Relaxed structures from a DFT study of Re on Ga's site in InGaZnO4 (P2/m); Ga and Zn ordered in rows

They can include metastable forms, forms that only their symmetry keeps from distorting, and reference structures, such as a clean host or a free molecule. Many lattices were held, and may come from another functional. Learned potentials proposed many of the starting structures, and made any amorphous part.

A supercell with the defect (23 Ga, 24 In, 96 O, 1 Re and 24 Zn atoms, charge +1, net moment 1 μB), relaxed in HSE06:
168
Lattice="-6.6269 -7.6318 8.5523 -6.6422 7.5823 -8.6074 -3.3892 -9.5682 -8.6349" pbc="T T T"
O -9.922 -1.983 -14.866
O -13.342 -5.803 -12.834
O -6.706 -5.781 -12.802
O -8.345 -2.939 -12.78
O -9.994 -5.779 -12.681
O -11.644 -2.922 -12.69
O -10.037 -0.087 -12.737
O -8.321 2.796 -12.673
In -11.676 -4.846 -11.693
In -8.35 -4.839 -11.66
In -6.688 -1.961 -11.658
In -10.013 -1.992 -11.631
In -8.343 0.893 -11.636
O -11.71 -6.764 -10.7
O -6.7 -3.888 -10.664
O -8.361 -1.031 -10.662
O -8.346 -6.743 -10.554
O -10.011 -3.892 -10.554
Zn -5.059 -6.702 -8.758
Ga -13.359 -9.616 -8.659
Zn -11.668 -6.741 -8.72
Zn -6.684 -3.861 -8.682
Zn -8.336 -1.009 -8.673
Ga -6.706 -9.584 -8.622
Ga -8.366 -6.731 -8.618
Ga -10.018 -3.884 -8.609
Ga -5.036 -1 -8.6
Ga -6.677 1.853 -8.595
Ga -8.318 4.702 -8.598
O -13.39 -7.734 -8.43
O -6.738 -7.695 -8.377
O -8.4 -4.852 -8.415
O -10.055 -2.001 -8.426
O -6.709 3.735 -8.393
O -9.963 -7.655 -8.317
O -11.62 -4.807 -8.32
O -4.975 -4.8 -8.256
O -6.628 -1.927 -8.297
O -8.276 0.931 -8.301
O -15.055 -6.785 -6.564
O -13.364 -9.626 -6.476
O -6.736 -9.602 -6.45
O -8.4 -6.734 -6.456
O -10.04 -3.89 -6.464
O -11.686 -1.043 -6.467
O -9.949 -9.549 -6.372
O -11.604 -6.695 -6.364
O -3.396 -3.851 -6.422
O -13.249 -3.848 -6.365
O -5.053 -1.011 -6.434
O -6.697 1.838 -6.435
O -8.338 4.677 -6.429
O -4.979 -6.621 -6.258
O -6.628 -3.797 -6.332
O -8.267 -0.959 -6.344
O -9.908 1.888 -6.345
O -4.915 4.746 -6.307
Ga -14.906 -10.604 -6.15
Ga -8.343 -10.526 -6.166
Ga -9.994 -7.668 -6.162
Re -3.411 -7.678 -6.173
Ga -11.636 -4.812 -6.162
Zn -5.076 -10.567 -6.055
Zn -11.652 -10.548 -6.1
Zn -13.282 -7.702 -6.098
Zn -6.743 -7.681 -6.056
Zn -8.339 -4.799 -6.059
Ga -5.012 -4.701 -6.098
Zn -9.978 -1.954 -6.071
Ga -6.656 -1.915 -6.126
Ga -8.297 0.92 -6.136
Zn -3.346 -1.909 -6.039
Zn -4.994 0.922 -6.042
Zn -6.635 3.762 -6.029
O -8.351 -10.523 -4.225
O -10.003 -7.674 -4.224
O -11.648 -4.818 -4.222
O -5.017 -4.78 -4.176
O -13.296 -1.972 -4.229
O -6.66 -1.933 -4.187
O -8.303 0.91 -4.194
O -9.99 -13.375 -4.134
O -11.642 -10.521 -4.116
O -13.315 -7.668 -4.125
O -6.654 -7.644 -4.085
O -8.303 -4.79 -4.079
O -9.946 -1.942 -4.088
O -3.323 -1.915 -4.053
O -11.592 0.91 -4.105
O -4.966 0.934 -4.054
In -11.667 -12.443 -3.141
In -8.351 -12.427 -3.125
In -10.002 -9.577 -3.101
In -6.685 -9.568 -3.085
In -11.655 -6.724 -3.109
In -8.339 -6.71 -3.088
In -13.297 -3.872 -3.106
In -9.981 -3.856 -3.084
In -6.669 -3.835 -3.06
In -11.624 -1.008 -3.115
In -8.31 -0.989 -3.069
In -4.993 -0.977 -3.05
In -1.676 -0.969 -3.068
In -9.952 1.857 -3.097
In -6.637 1.871 -3.055
In -3.321 1.881 -3.067
In -5.034 -6.694 -3.026
In -3.345 -3.829 -3.049
O -11.681 -14.371 -2.15
O -6.713 -11.492 -2.098
O -8.36 -8.63 -2.095
O -10.013 -5.776 -2.096
O -3.376 -5.743 -2.054
O -11.657 -2.912 -2.093
O -5.02 -2.891 -2.055
O -6.668 -0.042 -2.056
O -8.362 -14.344 -2.009
O -10.006 -11.495 -1.988
O -11.656 -8.625 -1.993
O -13.301 -5.773 -1.988
O -8.317 -2.891 -1.953
O -9.973 -0.04 -1.958
O -5.034 -8.615 -1.941
O -6.677 -5.745 -1.949
O -1.673 -2.864 -1.931
O -3.307 -0.009 -1.921
Ga -8.343 -14.331 -0.109
Ga -10.014 -11.488 -0.054
Zn -6.678 -11.467 -0.116
Zn -8.335 -8.618 -0.111
Zn -9.982 -5.762 -0.113
Zn -3.342 -5.733 -0.067
Zn -11.623 -2.905 -0.11
Zn -4.987 -2.875 -0.074
Zn -6.636 -0.025 -0.074
Ga -5.029 -8.614 -0.002
Ga -6.676 -5.753 -0.008
Ga -8.322 -2.899 -0.015
O -8.4 -12.457 0.173
O -10.055 -9.611 0.151
O -11.696 -6.753 0.156
O -5.063 -6.727 0.186
O -6.708 -3.868 0.193
O -8.361 -1.016 0.19
O -1.698 -0.989 0.25
O -9.968 -15.272 0.267
O -6.631 -9.537 0.292
O -8.275 -6.68 0.286
O -9.919 -3.824 0.283
O -3.278 -3.791 0.313
O -11.579 -0.958 0.32
O -4.918 -0.933 0.317
O -6.692 -5.767 2.143
O -8.341 -2.911 2.146
O -8.257 -8.574 2.24
O -9.905 -5.725 2.241
O -4.91 -2.836 2.265
Ga -6.645 -9.545 2.435
Ga -8.292 -6.694 2.427
Ga -9.928 -3.853 2.442
Zn -8.318 -12.375 2.513
Zn -4.983 -6.686 2.517
Zn -6.63 -3.827 2.514
Ga -3.304 -3.817 2.466
O -8.301 -6.699 4.371
In -6.631 -5.735 5.458
O -6.656 -7.642 6.483
Zn -6.626 -7.66 8.429
